Relaxed structures from a DFT study of an ordered monolayer of the amine C18H39N (R-NH2 → RNH2*, R = octadecyl) on bare RuAl(110)

They can include metastable forms, forms that only their symmetry keeps from distorting, and reference structures, such as a clean host or a free molecule. Many lattices were held, and may come from another functional. Learned potentials proposed many of the starting structures, and made any amorphous part.

A slab (12 Al, 36 C, 78 H, 2 N and 12 Ru atoms), relaxed in rev-vdW-DF2 with the first 12 atoms held:
140
Lattice="-5.9535 4.2098 0 -2.9768 -4.2098 0 0 0 48" pbc="T T F"
Ru -2.977 -2.105 1
Al -7.442 0 1
Al -4.465 0 1
Al -1.488 0 1
Ru -5.954 2.105 1
Ru -2.977 2.105 1
Al -4.465 -2.105 3.105
Al -1.488 -2.105 3.105
Ru -5.954 0 3.105
Ru -2.977 0 3.105
Ru 0 0 3.105
Al -4.465 2.105 3.105
Ru -5.951 -2.103 5.198
Ru -2.979 -2.107 5.196
Al -4.486 0.001 5.22
Al -1.467 -0.002 5.202
Ru -5.955 2.103 5.205
Al -7.447 -0.002 5.281
Al -4.443 -2.081 7.287
Ru -2.944 0.021 7.266
Al -7.452 2.055 7.27
Al -4.45 2.146 7.264
Ru -5.898 0.002 7.447
Ru -0.071 -0.01 7.465
H -4.603 0.528 9.61
N -5.557 0.143 9.693
N -5.981 4.123 9.728
H -8.078 -0.595 9.87
H -2.84 -3.315 9.973
H -6.17 0.885 10.046
H -1.447 -1.584 10.064
H -6.375 -1.716 10.262
H -4.63 -1.58 10.411
H -1.97 0.034 10.495
C -5.571 -1.025 10.59
C -1.106 -0.654 10.562
C -0.695 -0.931 12.009
H -5.799 2.565 12.011
C -5.75 -0.668 12.062
H -6.678 -0.072 12.172
H -2.264 -2.378 12.36
H -4.921 -0.018 12.4
H -0.315 -0.001 12.473
H -3.572 1.587 12.495
C -1.828 -1.495 12.868
H -2.644 -0.751 12.939
H -4.864 -2.416 12.991
C -5.845 -1.902 12.956
H -6.527 1.551 14.197
C -1.371 -1.893 14.275
H -7.296 -1.072 14.322
C -6.315 -1.585 14.374
H -2.975 -3.287 14.673
H -0.901 -1.018 14.765
H -5.62 -0.862 14.844
H -4.122 0.654 14.764
C -2.494 -2.421 15.168
H -3.282 -1.648 15.262
C -3.462 1.391 15.262
H -2.473 0.9 15.354
H -7.191 0.597 16.47
C -2.021 -2.836 16.563
H -5.003 2.181 16.558
C -4.01 1.698 16.654
H -4.776 -0.284 17.041
H -0.661 -0.004 16.962
H -1.535 -1.972 17.056
H -6.334 -1.768 17.15
C -3.147 -3.354 17.459
C -4.129 0.463 17.542
H -3.927 -2.575 17.558
H -3.136 -0.015 17.643
H -7.852 -0.351 18.755
H -5.688 1.235 18.83
C -2.678 -3.78 18.852
C -4.691 0.764 18.93
H -1.323 -0.944 19.244
H -2.187 -2.921 19.35
H -5.436 -1.226 19.318
H -4.049 1.515 19.43
C -0.83 -0.087 19.744
C -4.798 -0.473 19.82
H -1.608 0.695 19.843
H -3.799 -0.94 19.921
H -5.537 2.912 21.036
H -6.362 0.29 21.106
C -6.316 3.692 21.135
C -5.363 -0.178 21.207
H -1.984 -1.894 21.525
H -2.849 -3.87 21.636
H -3.133 2.041 21.594
H -4.725 0.575 21.71
C -1.491 -1.038 22.026
C -5.469 -1.416 22.095
H -2.27 -0.256 22.128
H -4.47 -1.885 22.193
H -6.196 1.96 23.316
H -7.027 -0.65 23.387
C -6.975 2.741 23.416
C -6.03 -1.12 23.485
H -2.642 -2.845 23.809
H -0.53 -0.612 23.916
H -3.804 1.102 23.876
H -5.388 -0.369 23.984
C -2.149 -1.987 24.308
H -2.928 -1.206 24.406
C -3.158 1.852 24.373
H -2.16 1.38 24.463
H -6.859 1.014 25.607
C -7.637 1.796 25.701
H -4.705 2.617 25.68
C -3.707 2.146 25.768
H -3.302 -3.791 26.088
H -1.193 -1.556 26.2
H -4.462 0.16 26.157
H -6.037 -1.315 26.265
C -2.819 -2.926 26.585
C -3.803 0.902 26.649
H -3.602 -2.147 26.662
H -2.807 0.424 26.717
H -7.545 0.096 27.92
C -2.377 -3.337 27.99
H -5.324 1.655 27.997
C -4.326 1.181 28.059
H -5.092 -0.799 28.436
H -0.999 -0.526 28.353
H -1.906 -2.472 28.496
H -3.668 1.92 28.556
H -4.328 -3.09 28.884
C -4.413 -0.076 28.925
C -0.553 0.356 28.85
H -3.421 -0.564 28.956
C -0.133 -0.012 30.272
C -4.893 0.202 30.349
H -5.888 0.676 30.348
H -5.3 3.426 30.268
H -2.711 -3.342 30.805
H -4.964 -0.724 30.941
H -0.981 -0.4 30.858
H -4.201 0.882 30.873

A slab (12 Al, 36 C, 78 H, 2 N and 12 Ru atoms), relaxed in rev-vdW-DF2 with the first 12 atoms held:
140
Lattice="8.9303 0 0 0 4.2098 0 0 0 48" pbc="T T F"
Al 1.488 0 1
Al 4.465 0 1
Al 7.442 0 1
Ru 0 2.105 1
Ru 2.977 2.105 1
Ru 5.954 2.105 1
Ru 0 0 3.105
Ru 2.977 0 3.105
Ru 5.954 0 3.105
Al 1.488 2.105 3.105
Al 4.465 2.105 3.105
Al 7.442 2.105 3.105
Al 1.46 0.002 5.221
Al 4.488 0.004 5.2
Ru 2.974 2.108 5.184
Ru 5.963 2.11 5.21
Ru 8.922 2.106 5.214
Al 7.445 0.003 5.258
Al 1.505 2.09 7.255
Al 4.46 2.106 7.256
Al 7.448 2.104 7.3
Ru 2.991 4.194 7.267
Ru 0.029 0 7.447
Ru 5.913 0.005 7.419
H 1.466 3.709 9.456
H 3.716 0.32 9.668
N 0.539 4.109 9.692
N 5.778 4.206 9.665
H 5.887 3.208 9.869
H 6.636 0.462 9.97
H 0.726 0.862 9.986
C 4.581 0.549 10.332
H 4.674 1.648 10.309
H 8.343 2.459 10.326
C 8.827 3.348 10.777
H 8.015 3.963 11.204
H 1.646 2.286 11.478
C 4.28 0.046 11.742
H 3.945 3.202 11.681
C 0.865 2.956 11.892
H 3.396 0.613 12.096
H 1.399 3.864 12.227
H 6.22 3.687 12.532
C 5.374 0.136 12.807
H 8.581 1.391 12.795
H 5.785 1.165 12.865
C 0.195 2.306 13.101
H 8.358 2.996 13.502
H 1.946 1.255 13.823
H 4.236 2.985 14.031
C 1.192 1.968 14.211
C 4.819 3.917 14.171
H 4.089 0.467 14.515
H 1.754 2.883 14.482
H 6.563 2.895 14.935
H 8.905 0.473 15.199
C 5.852 3.676 15.27
H 6.452 0.382 15.438
C 0.542 1.387 15.465
H 8.725 2.107 15.852
H 2.279 0.321 16.195
H 4.529 2.375 16.377
C 1.543 1.059 16.572
C 5.201 3.233 16.583
H 2.124 1.968 16.823
H 4.548 4.045 16.958
H 6.835 2.013 17.305
H 0.297 3.818 17.582
C 6.192 2.835 17.677
C 0.882 0.514 17.836
H 6.87 3.683 17.89
H 0.148 1.255 18.21
H 2.595 3.635 18.588
H 4.803 1.565 18.745
C 1.869 0.177 18.953
C 5.508 2.391 18.971
H 2.462 1.079 19.204
H 4.888 3.223 19.359
H 7.098 1.102 19.675
H 0.593 2.961 19.96
C 6.481 1.938 20.059
C 1.187 3.86 20.215
H 7.187 2.76 20.286
H 0.459 0.404 20.577
H 2.884 2.759 20.982
H 5.071 0.682 21.119
C 5.785 1.498 21.348
C 2.16 3.517 21.342
H 2.758 0.204 21.597
H 5.175 2.336 21.737
H 7.364 0.192 22.05
H 0.866 2.101 22.344
C 6.751 1.031 22.437
C 1.467 2.996 22.601
H 7.463 1.847 22.669
H 0.745 3.756 22.959
H 3.151 1.879 23.374
H 5.339 3.985 23.492
C 6.051 0.591 23.724
C 2.435 2.646 23.731
H 3.042 3.537 23.982
H 5.438 1.429 24.11
H 7.635 3.504 24.428
H 1.12 1.253 24.739
C 7.015 0.127 24.816
C 1.737 2.138 24.992
H 7.72 0.948 25.053
H 1.029 2.911 25.352
H 3.402 0.992 25.765
H 5.617 3.058 25.864
C 2.701 1.773 26.121
C 6.314 3.887 26.098
H 3.326 2.654 26.368
H 5.686 0.504 26.482
H 7.922 2.622 26.803
H 1.359 0.412 27.133
C 7.283 3.439 27.192
H 7.97 0.064 27.433
C 1.994 1.285 27.385
H 1.302 2.073 27.74
H 3.638 0.111 28.162
H 5.918 2.122 28.236
C 2.948 0.902 28.517
C 6.592 2.969 28.473
H 3.587 1.771 28.769
H 5.941 3.778 28.858
H 8.234 1.75 29.164
H 1.585 3.767 29.512
C 7.574 2.542 29.565
C 2.231 0.415 29.777
H 8.233 3.395 29.81
H 1.552 1.209 30.14
H 6.234 1.182 30.62
H 3.867 3.413 30.562
C 6.89 2.041 30.836
C 3.189 0.007 30.895
H 3.813 0.858 31.214
H 6.267 2.829 31.291
H 7.624 1.719 31.592
H 2.647 3.851 31.781

A slab (12 Al, 36 C, 78 H, 2 N and 12 Ru atoms), relaxed in rev-vdW-DF2 with the first 12 atoms held:
140
Lattice="-5.9535 4.2098 0 -2.9768 -4.2098 0 0 0 48" pbc="T T F"
Ru -2.977 -2.105 1
Al -7.442 0 1
Al -4.465 0 1
Al -1.488 0 1
Ru -5.954 2.105 1
Ru -2.977 2.105 1
Al -4.465 -2.105 3.105
Al -1.488 -2.105 3.105
Ru -5.954 0 3.105
Ru -2.977 0 3.105
Ru 0 0 3.105
Al -4.465 2.105 3.105
Ru -5.951 -2.104 5.212
Ru -2.984 -2.108 5.192
Al -7.415 -0.003 5.223
Al -1.515 -0.001 5.204
Ru -5.947 2.104 5.191
Al -4.461 0.001 5.28
Al -1.5 -2.106 7.237
Al -4.458 -2.062 7.299
Ru -0.026 0.013 7.268
Al -4.482 2.083 7.28
Ru -5.992 -0.013 7.45
Ru -2.918 0.02 7.46
H -7.293 0.538 9.496
N -2.929 -0.089 9.72
N -6.348 0.164 9.702
H -3.798 -0.602 9.9
H -1.684 -1.713 9.984
H -3.063 0.88 10.014
H -0.884 -0.148 10.108
H -5.782 0.927 10.087
H -4.225 2.564 10.172
C -1.789 -0.707 10.421
C -6.477 -0.954 10.644
H -5.506 -1.488 10.704
C -1.879 -0.823 11.943
C -6.941 -0.551 12.045
H -7.833 0.1 11.952
H -2.792 -1.384 12.224
H -4.035 -3.06 12.27
H -5.486 1.032 12.338
H -6.982 2.749 12.256
H -4.298 2.754 12.587
C -1.811 0.484 12.737
H -2.776 1.022 12.684
C -5.867 0.144 12.879
H -5.001 -0.538 12.992
H -0.454 -0.28 14.227
C -1.43 0.244 14.201
H -7.185 1.302 14.151
C -6.365 0.567 14.261
H -3.637 -1.979 14.563
H -4.81 2.017 14.643
H -2.157 -0.453 14.659
H -6.812 -0.31 14.767
C -4.313 -2.704 15.058
H -5.304 -2.213 15.111
C -5.269 1.147 15.15
H -4.459 0.401 15.267
H -2.808 -3.469 16.409
H -6.556 2.343 16.416
C -3.801 -2.983 16.473
C -5.766 1.576 16.53
H -7.145 -1.234 16.925
H -3.044 -0.996 16.859
H -1.49 0.489 16.962
H -6.248 0.713 17.029
C -3.699 -1.739 17.355
H -4.694 -1.262 17.438
C -4.654 2.116 17.427
H -3.867 1.345 17.538
H -2.159 -2.507 18.668
H -5.916 3.327 18.703
C -3.156 -2.032 18.754
C -5.137 2.548 18.81
H -2.406 -0.043 19.146
H -3.806 -2.779 19.249
H -6.497 -0.283 19.205
H -5.63 1.692 19.309
C -3.051 -0.793 19.644
C -6.99 -1.14 19.704
H -4.048 -0.323 19.738
H -6.211 -1.921 19.807
H -1.498 -1.563 20.941
C -2.495 -1.09 21.037
H -8.241 0.071 20.992
C -7.463 -0.711 21.092
H -1.745 0.899 21.429
H -3.14 -1.84 21.534
H -5.841 0.662 21.483
H -4.978 2.642 21.592
C -2.386 0.146 21.928
C -6.334 -0.195 21.983
H -3.384 0.617 22.028
H -5.556 -0.977 22.082
H -0.826 -0.621 23.22
C -1.824 -0.151 23.319
H -7.581 1.014 23.275
C -6.802 0.234 23.373
H -4.054 -2.37 23.708
H -2.465 -0.902 23.818
H -5.182 1.609 23.759
H -7.292 -0.624 23.873
C -1.717 1.087 24.209
C -5.671 0.751 24.26
H -2.716 1.554 24.308
H -4.892 -0.03 24.355
H -3.133 -3.883 25.507
C -1.155 0.795 25.602
H -6.912 1.959 25.562
C -6.133 1.177 25.653
H -3.383 -1.425 25.983
H -4.516 2.556 26.035
H -1.796 0.044 26.103
H -6.621 0.319 26.154
C -4.033 -2.17 26.483
C -4.995 1.69 26.533
H -5.031 -1.697 26.559
H -4.21 0.912 26.607
H -2.497 -2.918 27.818
C -3.495 -2.444 27.888
C -5.433 2.099 27.94
H -6.217 2.878 27.872
H -6.806 -0.719 28.306
H -2.723 -0.464 28.252
H -4.147 -3.181 28.396
H -5.907 1.235 28.444
C -3.4 -1.184 28.749
H -4.39 -0.694 28.783
H -3.484 1.842 28.834
C -4.279 2.61 28.801
H -1.918 -1.931 30.167
C -2.911 -1.453 30.171
C -4.699 2.978 30.223
H -5.483 3.753 30.219
H -3.602 -2.127 30.705
H -6.827 -0.847 30.81
H -2.833 -0.523 30.756
H -5.102 2.1 30.755

A slab (8 Al, 18 C, 39 H, 1 N and 8 Ru atoms), relaxed in rev-vdW-DF2 with the first 8 atoms held:
74
Lattice="-2.9768 4.2098 0 -2.9768 -4.2098 0 0 0 48" pbc="T T F"
Ru -2.977 -2.105 1
Al -4.465 0 1
Al -1.488 0 1
Ru -2.977 2.105 1
Al -1.488 -2.105 3.105
Ru -2.977 0 3.105
Ru 0 0 3.105
Al -1.488 2.105 3.105
Ru -2.974 -2.087 5.201
Al -4.504 -0.002 5.209
Al -1.442 -0.002 5.247
Ru -2.974 2.083 5.201
Al -1.504 -2.064 7.294
Ru -3.029 0.012 7.271
Al -1.5 2.077 7.299
Ru -5.917 0.005 7.483
N -0.271 -0.003 9.703
H -1.236 0.351 9.707
H -3.3 3.214 9.961
H -3.521 -0.212 10.115
H -2.141 -2.511 10.216
C -5.379 0.727 10.673
C -4.131 -0.063 11.033
H -4.436 -1.074 11.373
H -2.975 -3.275 11.598
H -2.829 1.519 11.742
H -1.575 -0.663 12.018
C -3.325 0.613 12.144
C -2.278 -0.295 12.789
H -4.013 0.976 12.933
H -2.78 -1.197 13.188
H -1.069 1.334 13.539
H -2.662 3.439 13.689
C -1.501 0.386 13.914
C -0.385 -0.479 14.497
H -2.201 0.68 14.72
H -3.793 2.782 14.875
H -5.121 1.146 15.238
H -3.757 -0.973 15.41
C -5.562 0.204 15.621
C -4.456 -0.668 16.213
H -3.285 -3.703 16.423
H -1.922 2.601 16.596
H -3.237 0.956 16.955
H -1.87 -1.161 17.121
C -3.677 0.014 17.336
C -2.569 -0.859 17.925
H -4.375 0.315 18.14
H -3.01 -1.8 18.307
H -1.35 0.765 18.667
H -2.961 2.858 18.838
C -1.791 -0.177 19.049
C -3.661 3.161 19.641
H -2.49 0.126 19.852
H -4.102 2.22 20.023
H -5.422 0.578 20.383
H -4.051 -1.536 20.559
C -2.885 3.845 20.765
C -4.754 -1.234 21.359
H -0.609 -0.063 21.566
H -2.217 2.035 21.741
H -3.534 0.391 22.099
H -2.174 -1.725 22.309
C -3.983 -0.546 22.485
C -2.887 -1.416 23.098
H -4.69 -0.233 23.277
H -3.335 -2.353 23.481
H -1.676 0.207 23.848
H -3.283 2.284 24.078
C -2.125 -0.728 24.231
C -4.012 2.602 24.842
H -2.839 -0.419 25.016
H -4.444 1.688 25.283
H -3.461 3.128 25.636

A slab (8 Al, 18 C, 39 H, 1 N and 8 Ru atoms), relaxed in rev-vdW-DF2 with the first 8 atoms held:
74
Lattice="5.9535 0 0 0 4.2098 0 0 0 48" pbc="T T F"
Al 1.488 0 1
Al 4.465 0 1
Ru 0 2.105 1
Ru 2.977 2.105 1
Ru 0 0 3.105
Ru 2.977 0 3.105
Al 1.488 2.105 3.105
Al 4.465 2.105 3.105
Ru 0 2.105 5.196
Ru 2.981 2.105 5.204
Al 1.509 4.209 5.221
Al 4.446 4.209 5.236
Ru 0.015 0.007 7.289
Al 1.497 2.112 7.276
Al 4.471 2.118 7.288
Ru 2.975 4.207 7.468
N 3.173 0.187 9.705
H 4.137 0.542 9.725
H 2.134 1.975 9.848
H 0.606 4.039 9.932
H 3.21 3.468 10.138
C 2.277 1.08 10.477
C 0.908 0.477 10.788
H 0.174 1.304 10.8
H 2.767 1.383 11.427
H 4.95 2.847 11.752
H 1.478 3.049 12.117
C 0.83 3.945 12.124
H 4.712 0.231 12.48
C 5.36 3.543 12.511
H 1.238 0.391 12.921
H 3.414 1.83 13.577
H 5.902 2 13.935
C 5.266 2.906 13.898
C 3.839 2.546 14.31
H 3.2 3.449 14.252
H 5.695 3.605 14.644
H 1.902 0.85 15.38
C 3.741 1.944 15.712
H 4.386 1.046 15.775
H 1.666 2.47 16.047
C 2.313 1.573 16.114
H 4.153 2.664 16.447
H 0.379 4.081 17.187
C 2.211 0.976 17.518
H 2.861 0.082 17.587
H 0.134 1.493 17.847
C 0.784 0.599 17.919
H 2.617 1.701 18.252
H 4.805 3.109 18.999
C 0.682 0.01 19.326
H 1.333 3.326 19.399
H 4.558 0.524 19.65
C 5.209 3.842 19.727
H 1.086 0.738 20.057
H 3.28 2.142 20.827
C 5.109 3.26 21.137
H 5.762 2.369 21.214
C 3.685 2.882 21.546
H 3.031 3.772 21.464
H 5.515 3.994 21.862
H 1.784 1.162 22.68
H 4.257 1.43 23.045
C 3.595 2.313 22.962
H 1.509 2.801 23.28
C 2.178 1.925 23.382
H 3.996 3.058 23.678
H 0.285 0.195 24.525
C 2.093 1.383 24.811
H 2.781 0.523 24.913
C 0.678 0.965 25.211
H 5.939 1.821 25.177
H 2.465 2.153 25.513
H 0.65 0.55 26.23

A slab (8 Al, 18 C, 39 H, 1 N and 8 Ru atoms), relaxed in rev-vdW-DF2 with the first 8 atoms held:
74
Lattice="-2.9768 4.2098 0 -2.9768 -4.2098 0 0 0 48" pbc="T T F"
Ru -2.977 -2.105 1
Al -4.465 0 1
Al -1.488 0 1
Ru -2.977 2.105 1
Al -1.488 -2.105 3.105
Ru -2.977 0 3.105
Ru 0 0 3.105
Al -1.488 2.105 3.105
Ru -2.978 -2.087 5.2
Al -4.512 -0.002 5.247
Al -1.448 -0.003 5.211
Ru -2.978 2.082 5.201
Al -4.448 -2.067 7.294
Ru -2.927 0.014 7.27
Al -4.456 2.083 7.296
Ru -0.032 0.004 7.483
N -5.667 -0.004 9.702
H -4.704 0.355 9.698
H -2.631 3.214 9.959
H -2.411 -0.229 10.128
H -3.8 -2.517 10.222
C -0.555 0.722 10.676
C -1.799 -0.072 11.043
H -1.488 -1.081 11.386
H -2.956 -3.278 11.598
H -3.096 1.514 11.752
H -4.361 -0.659 12.02
C -2.604 0.605 12.153
C -3.656 -0.299 12.793
H -1.917 0.963 12.944
H -3.161 -1.207 13.189
H -4.855 1.336 13.547
H -3.28 3.453 13.69
C -4.43 0.383 13.92
C -5.553 -0.474 14.499
H -3.729 0.669 14.728
H -2.155 2.782 14.874
H -3.779 -3.05 15.244
H -2.182 -0.95 15.417
C -0.369 0.214 15.625
C -1.481 -0.649 16.219
H -2.642 -3.7 16.427
H -4.023 2.618 16.604
H -2.687 0.987 16.956
H -4.069 -1.121 17.129
C -2.255 0.042 17.34
C -3.369 -0.819 17.932
H -1.554 0.342 18.143
H -2.936 -1.761 18.321
H -4.574 0.821 18.661
H -2.981 2.925 18.846
C -4.143 -0.122 19.05
C -5.257 -0.979 19.647
H -3.442 0.18 19.851
H -1.848 2.29 20.041
H -0.511 0.663 20.368
H -1.888 -1.45 20.571
C -3.053 3.933 20.762
C -1.187 -1.132 21.369
H -5.327 0.032 21.559
H -3.727 2.143 21.77
H -2.414 0.503 22.069
H -3.755 -1.628 22.319
C -1.963 -0.423 22.477
C -3.057 -1.284 23.107
H -1.259 -0.091 23.264
H -2.603 -2.203 23.526
H -4.3 0.345 23.783
H -2.659 2.405 24.073
C -3.842 -0.569 24.206
C -4.925 -1.443 24.834
H -3.142 -0.221 24.987
H -1.508 1.88 25.32
H -2.523 3.314 25.599

A slab (20 Al, 36 C, 78 H, 2 N and 20 Ru atoms), relaxed in rev-vdW-DF2 with the first 20 atoms held:
156
Lattice="-8.9303 8.4196 0 -2.9768 -4.2098 0 0 0 48" pbc="T T F"
Ru -2.977 -2.105 1
Al -4.465 0 1
Al -1.488 0 1
Ru -8.93 2.105 1
Ru -5.954 2.105 1
Ru -2.977 2.105 1
Al -10.419 4.21 1
Al -7.442 4.21 1
Al -4.465 4.21 1
Ru -8.93 6.315 1
Al -4.465 -2.105 3.105
Al -1.488 -2.105 3.105
Ru -5.954 0 3.105
Ru -2.977 0 3.105
Ru 0 0 3.105
Al -7.442 2.105 3.105
Al -4.465 2.105 3.105
Ru -8.93 4.21 3.105
Ru -5.954 4.21 3.105
Al -7.442 6.315 3.105
Ru -2.978 -2.114 5.197
Al -4.459 -0.002 5.196
Al -1.481 -0.008 5.224
Ru -8.924 2.115 5.209
Ru -5.951 2.102 5.206
Ru -2.983 2.107 5.197
Al -10.439 4.204 5.229
Al -7.41 4.214 5.217
Al -4.491 4.211 5.246
Ru -8.928 6.308 5.202
Al -4.464 -2.104 7.285
Ru -5.915 0.005 7.298
Ru -2.991 0.005 7.316
Al -7.426 2.092 7.305
Al -4.456 2.128 7.322
Ru -8.894 4.225 7.287
Al -10.425 6.296 7.282
Al -7.426 6.345 7.303
Ru -0.031 -0.01 7.431
Ru -5.968 4.217 7.478
H -2.711 -0.05 9.549
N -2.949 -4.102 9.656
N -5.711 4.194 9.725
H -7.711 0.305 9.762
H -10.936 4.699 9.789
H -4.086 -2.366 9.972
H -5.696 3.203 9.996
H -8.407 4.041 10.048
H -8.869 7.551 9.971
H -6.769 5.943 10.193
C -0.964 0.861 10.457
C -2.286 0.131 10.575
C -6.56 4.965 10.665
H -5.067 -0.182 10.828
H -3.573 1.831 10.86
H -2.119 -0.874 11.016
C -7.853 4.237 10.994
C -3.292 0.912 11.413
H -7.608 3.245 11.426
H -3.543 -3.161 11.472
H -9.153 5.906 11.464
H -6.008 5.159 11.607
C -4.545 0.113 11.762
H -10.457 3.743 11.791
C -8.721 5.023 11.981
H -5.885 1.771 12.147
H -4.244 -0.831 12.261
H -4.272 3.861 12.343
H -2.81 1.251 12.352
C -9.853 4.201 12.596
C -5.494 0.879 12.68
H -8.09 5.432 12.794
H -2.18 -2.5 12.989
H -0.624 -0.398 13.131
C -6.666 0.047 13.197
H -9.42 3.35 13.158
H -4.925 1.276 13.544
C -10.768 5.008 13.519
H -7.942 1.741 13.616
H -6.273 -0.844 13.727
H -6.396 3.871 13.769
C -0.08 0.012 14.004
C -7.584 0.829 14.135
H -4.329 -2.469 14.281
H -2.835 -0.286 14.386
H -10.191 5.375 14.39
C -5.809 4.241 14.634
H -8.675 7.549 14.584
C -1.045 0.841 14.852
H -6.999 1.193 15.002
H -7.073 5.95 15.027
H -5.455 3.333 15.162
H -8.505 3.876 15.21
C -2.29 0.067 15.284
H -3.559 1.789 15.623
C -6.718 5.046 15.561
H -3.494 -2.988 15.747
H -5.031 -0.257 15.748
H -1.981 -0.849 15.827
C -7.924 4.259 16.071
C -3.235 0.88 16.169
H -6.13 5.419 16.422
H -9.173 5.987 16.442
C -4.465 0.098 16.631
H -7.573 3.36 16.616
H -10.631 3.928 16.581
H -5.73 1.815 17.006
C -8.841 5.076 16.98
H -2.681 1.246 17.056
H -4.137 -0.816 17.164
H -4.209 3.965 17.159
C -5.39 0.906 17.541
C -10.067 4.3 17.458
H -2.392 -2.391 17.802
H -0.887 -0.226 17.94
H -8.267 5.44 17.854
C -6.608 0.121 18.029
H -9.737 3.395 18.006
C -10.997 5.121 18.349
H -4.816 1.272 18.414
H -7.875 1.833 18.409
H -6.266 -0.788 18.562
H -6.338 3.974 18.598
C -0.319 0.135 18.82
C -7.523 0.931 18.948
H -4.555 -2.355 19.179
H -10.434 5.489 19.228
H -3.022 -0.223 19.343
H -8.921 7.643 19.356
C -5.755 4.357 19.459
C -1.242 0.95 19.724
H -6.94 1.307 19.81
H -7.005 6.085 19.821
H -5.407 3.46 20.008
H -8.463 4.025 20
C -2.462 0.171 20.214
C -6.669 5.18 20.367
H -3.74 1.886 20.515
H -3.646 -2.888 20.595
H -5.195 -0.191 20.73
H -2.126 -0.718 20.782
C -7.893 4.414 20.867
C -3.403 1.002 21.087
H -6.088 5.552 21.232
H -9.142 6.149 21.176
H -7.562 3.521 21.433
H -10.635 4.099 21.38
C -4.616 0.213 21.577
C -8.821 5.255 21.744
H -2.842 1.399 21.953
H -4.306 -0.642 22.2
H -5.293 0.839 22.18
C -10.049 4.488 22.229
H -8.255 5.639 22.612
H -9.757 3.624 22.848
H -10.715 5.124 22.835

A slab (20 Al, 36 C, 78 H, 2 N and 20 Ru atoms), relaxed in rev-vdW-DF2 with the first 20 atoms held:
156
Lattice="2.9768 8.4196 0 -5.9535 4.2098 0 0 0 48" pbc="T T F"
Ru -2.977 2.105 1
Ru 0 2.105 1
Al -4.465 4.21 1
Al -1.488 4.21 1
Al 1.488 4.21 1
Ru -2.977 6.315 1
Ru 0 6.315 1
Al -1.488 8.42 1
Al 1.488 8.42 1
Ru -2.977 10.524 1
Ru 0 0 3.105
Al -1.488 2.105 3.105
Ru -2.977 4.21 3.105
Ru 0 4.21 3.105
Al -4.465 6.315 3.105
Al -1.488 6.315 3.105
Al 1.488 6.315 3.105
Ru -2.977 8.42 3.105
Ru 0 8.42 3.105
Al -1.488 10.524 3.105
Ru -0.002 2.103 5.201
Al -4.482 4.21 5.24
Al -1.484 4.211 5.203
Ru -2.977 6.319 5.196
Ru -0.002 6.322 5.196
Al -4.462 8.421 5.227
Al -1.504 8.42 5.236
Al 1.508 8.417 5.224
Ru -2.973 10.522 5.202
Ru 0 10.521 5.197
Al -1.482 2.094 7.301
Ru -2.943 4.207 7.301
Ru -0.019 4.205 7.328
Al -4.459 6.304 7.271
Al -1.486 6.327 7.294
Al 1.49 6.318 7.273
Ru 0.016 8.42 7.304
Al -1.475 10.522 7.288
Ru -3.002 8.423 7.427
Ru -2.976 12.615 7.464
H 0.095 4.139 9.578
N -5.709 4.26 9.704
H -4.736 4.593 9.736
N -2.891 8.431 9.651
H -2.02 7.902 9.777
H -2.67 9.398 9.915
H 0.584 8.15 10.048
H -2.702 11.709 10.036
H -0.882 1.786 10.061
H -4.117 6.852 10.244
H 0.906 5.551 10.285
C 0.699 4.48 10.463
C -3.951 7.905 10.535
C -0.631 0.85 10.593
H -2.118 4.071 10.974
C 1.078 8.524 10.974
H -0.398 10.093 11.052
H -1.65 5.753 11.222
H -0.088 1.117 11.518
H 1.35 7.634 11.583
H -3.588 7.91 11.581
C -1.575 4.742 11.669
C -0.11 4.316 11.751
C 0.124 9.422 11.765
H -1.401 7.892 11.994
H -0.074 3.259 12.078
H -2.271 1.667 12.435
H -4.216 4.107 12.492
H -3.989 5.863 12.529
H -2.502 10.097 12.475
H 0.389 4.893 12.554
C -0.892 8.656 12.612
C -2.224 4.731 13.055
C -3.738 4.928 13.063
C -1.928 9.569 13.267
H -0.352 8.088 13.396
H -1.987 3.77 13.557
H -3.431 8.049 13.646
H -1.752 5.517 13.679
H -1.403 10.363 13.835
H -0.148 1.897 13.972
H 1.537 6.18 14.01
H 2.595 8.561 13.974
C -2.906 8.853 14.198
C 0.115 0.969 14.518
C -4.322 4.982 14.476
C -3.938 9.796 14.816
H -4.06 4.05 15.017
H 0.403 4.151 14.959
H -3.835 5.804 15.036
H -2.34 8.344 15.003
H -2.228 2.164 15.433
H -0.533 6.454 15.442
H 0.526 8.828 15.461
H -3.423 10.53 15.466
C 0.93 4.87 15.617
C -0.442 1.053 15.939
C 1.02 9.665 15.992
C -0.086 5.827 16.24
H -1.74 4.432 16.324
H 1.401 4.264 16.416
H -0.172 0.132 16.494
H 0.052 1.887 16.475
H 0.438 6.527 16.92
H -2.658 6.714 16.865
H -1.533 9.097 16.929
H -1.326 10.855 16.9
C -1.202 5.119 17.007
C 0.466 9.759 17.414
C -1.05 9.939 17.461
C -2.199 6.081 17.651
H -0.753 4.479 17.793
H -3.857 4.693 17.768
H -2.023 2.18 17.943
H 0.743 8.843 17.974
H -1.656 6.775 18.322
H -4.764 6.967 18.332
C -3.302 5.377 18.44
H -3.61 9.364 18.357
H -3.406 11.122 18.352
C -1.618 10.026 18.877
C -3.136 10.2 18.907
C -4.282 6.34 19.108
H -2.838 4.732 19.213
H 0.031 0.731 19.279
H -1.344 9.109 19.436
H -1.14 10.867 19.416
H -0.854 3.034 19.818
H 0.234 5.428 19.773
H -3.722 7.04 19.759
H 0.459 7.183 19.783
C -5.362 5.639 19.931
C 0.715 6.255 20.333
C -3.722 10.272 20.317
C -0.387 2.397 20.596
H -4.881 5.013 20.709
H 0.935 9.431 20.729
H -3.468 9.345 20.867
H -3.241 11.099 20.874
H -1.9 5.69 21.222
H -1.667 7.454 21.21
H 0.171 3.087 21.258
H -2.923 3.307 21.272
C -1.486 1.699 21.396
C 0.122 6.325 21.74
C -1.393 6.523 21.736
C -2.471 2.666 22.054
H -1.024 1.062 22.176
H -1.18 9.707 22.175
H 0.375 5.397 22.287
H 0.605 7.149 22.296
H -1.919 3.35 22.725
H -1.801 6.587 22.757
C -0.601 10.375 22.832
H -1.305 11.09 23.285
H -0.18 9.759 23.645
